Calculated properties

cubic Mn3Ir(1 1 1) surface (Pm-3m, #221), 4.1 Å thick film by PBEsol+SOC (remark: doubtful: the cells may be in different spin or electronic states, so their differences needn't come from the stated change) -> magnetic moment per atom 0.00 μB per atom
trigonal tristrontium dibismuthide (P-3m1, #164) by HSE06 hybrid DFT -> unit-cell parameter a 5.636 Å, c 7.422 Å, calculated density 5.537 g/cm³, average nearest-neighbor distance ⟨dNN⟩ 3.403 Å, minimum interatomic distance 3.350 Å